[r2SCAN on r2SCAN+rVV10 geometries] hydroxylated α-cristobalite SiO2(101) (single silanols, 4.9 OH/nm²), adsorbed product of the step O-Hf(MeCp)2(OMe)* + H2S → O-Hf(MeCp)2(SH)* + MeOH (earlier: Hf(MeCp)2Me(OMe) binds at O-H and loses Me as CH4), surface concentration Γ = 0.61 nm⁻² (remark: the product may have lower forms): vacuum-level shift upon adsorption (vs. the adsorbate-free surface) = -0.73 eV
[r2SCAN on r2SCAN+rVV10 geometries] gaseous diethylamine (HNEt2), C atom (bonded to 2 H, N and C; one of 2 alike), molecule in isolation: ground-state partial charge on C from Bader analysis = 0.37 e, Q_Bader of C (final state, incl. core-hole charge) = -0.76 e
[r2SCAN] In-Ga-Zn oxide (amorphous, 1:3:6 metal atomic ratio), Zn atom (bonded to 4 O; 3.99 Å from the defect) at interstitial H (charge -1; as a hydroxyl; nearest metals Zn at 2.5 Å, Ga at 2.5 Å, In at 2.6 Å, Zn at 2.6 Å and Zn at 2.9 Å) (remark: such values missed their lab check; a learned potential made the glass; metals trap two of the electrons, and in HSE06 such forms are almost never as stable as charge +1; includes a lasting rearrangement of the glass): ⁶⁷Zn quadrupolar coupling constant C_Q = -11.0 MHz, quadrupolar asymmetry parameter ηQ = 0.84
[CCSD(T)//ωB97X-D3(BJ)] gas-phase silylation reaction GeH4 + Si2H6 → GeH3SiH3 + SiH4 (remark: not checked against measurements; its basis overbinds saddles with such heavy atoms, so the barrier is probably too low): activation enthalpy at 298 K relative to the separated reactants on the singlet surface = 303.5 kJ mol⁻¹
[CCSD(T)//ωB97X-D3(BJ)] MoO2Cl2 + Si2H6 → MoH(O)2Cl + SiH3SiH2Cl (gas-phase ligand exchange) (remark: not checked against measurements): ΔH of reaction at 298 K = 45.0 kJ mol⁻¹
[RPBE on r2SCAN geometries] fluorinated (-111) surface of monoclinic HfO2 with 18.3 fluorine atoms per square nanometer, one impact of a neutral 50 eV Ar atom, incident along the normal, aimed at a point 0.1 Å from the middle of the widest gap between the top atoms, on a line that passes 1.73 Å from F 1.0 Å above the top and 1.85 Å from F 0.3 Å above the top, slab at 0 K, at the moment of the greatest force on the projectile (remark: not checked against measurements; one trajectory, not a mean): potential energy referenced to the undisturbed surface and a distant projectile = 37.27 eV
[rev-vdW-DF2] CCCCC on MnP-type RhSi(011), Si-terminated, in the b < a < c axis setting: minimum adsorbate–surface C–Si distance = 1.83 angstrom, minimum adsorbate–surface C–Rh distance = 2.28 angstrom, d_max(C-C) within the adsorbate = 1.39 angstrom
[ωB97X-D3(BJ)] gaseous Sb(NH2)⁺, doublet, cation of: amidoantimony: ω_1 (harmonic, 6 modes in ascending order) = 648 1/cm, ω_2 (harmonic, 6 modes in ascending order) = 753 1/cm, ω_3 (harmonic, 6 modes in ascending order) = 766 1/cm, ω_4 (harmonic, 6 modes in ascending order) = 1578 1/cm, ω_5 (harmonic, 6 modes in ascending order) = 3530 1/cm, ω_6 (harmonic, 6 modes in ascending order) = 3632 1/cm